Calculated properties

| crystal | space group | theory | formation energy [eV/atom] |
|---|---|---|---|
| NaAg3ZrSe3S | R3m | r2SCAN+rVV10 | -0.81 |